Gd2NiO4 [I4/mmm, No. 139] by r2SCAN+U (remark: not an altermagnet) -> current spin polarization P (maximized over direction) 0.00 %, maximum altermagnetic spin splitting 0.00 eV, average AM spin splitting 0.000 eV
CsRa4B3N6 [Im-3m, No. 229], (100) slab by DFT (r2SCAN) -> surface formation energy 0.46 J/m^2
MnScThO5 [Pc, No. 7] by r2SCAN+U -> formation enthalpy -3.41 eV per atom
Ba2MgSe4 [C222, No. 21] by r2SCAN+rVV10 -> ρ 4.89 g cm⁻³, formation energy with respect to competing phases 166 meV per atom, cohesive energy 4.09 eV per atom, DOS at E_F 0.12 per eV per atom
NiBe3O [P-4m2, No. 115] by DFT (r2SCAN) -> cell volume per atom 8.2 Å3/atom
LiPtSb [P42/mmc, No. 131] by DFT (r2SCAN) -> formation enthalpy -0.72 eV per atom
Na2FeAlMo2O10 [P-1, No. 2] by r2SCAN+U -> magnetization M 0.00 Bohr magnetons per atom
Sr8ScHfV6O24 [Pm-3m, No. 221] by DFT (r2SCAN) -> magnetization M 0.12 Bohr magnetons per atom
CoSiTe4 [P1, No. 1], spin polarization neglected by r2SCAN+rVV10 -> ρ 6.25 g cm⁻³, cohesive energy 3.41 eV per atom, DOS at E_F 0.133 per eV per atom
Ag2RhSiSe5 [C2/m] by r2SCAN+rVV10 -> formation enthalpy -0.35 eV per atom
CaHf(BO3)2 [R-3, No. 148] by DFT (r2SCAN) -> formation enthalpy -3.20 eV per atom
FePd3Ga4 [R3, No. 146] by DFT (r2SCAN) -> cell volume per atom 14.5 Å3/atom